Simulation summary

Within a mean-field microkinetic model on rev-vdW-DF2 (worse than guessing on published processes), Co(iPr-AMD)2/Si2H6 thermal ALD of CoSi2 on Si-terminated CoSi2(111) (doses: 10 Pa for 2 s then 100 Pa for 10 s, with 5 s purges, iPr-amd: N,N'-diisopropylacetamidinate) (remark: this model missed its lab check; growth from the precursor alone may be false; the precursor already loosens a ligand as it lands; the model has no sink for the precursor's carbon, so any that stays limits growth; saturation is unsure, as dense layers rebuild the surface; no growth of CoSi2, with solid C favoured; that may be false, as this functional puts deposition too far uphill) is found to have a net Co growth per cycle (200 °C) of 0.0070 atoms/nm² and a net Si growth per cycle (200 °C) of 0.014 atoms/nm².

thermal ALD of Co on Co(0001) using CoH(PF3)4 and CH3CH(CH3)OH (doses: 10 Pa for 2 s then 100 Pa for 10 s, with 5 s purges) was studied in a mean-field microkinetic model on rev-vdW-DF2 (worse than guessing on published processes) (remark: this model missed its lab check; may miss an oxide, with no Hubbard U; saturation is unsure, as dense layers rebuild the surface; unlimited, CVD-like growth from an endless supply of gas, with solid Co2P favoured), where its net Co growth per cycle (100 °C) equals 1.3 atoms/nm².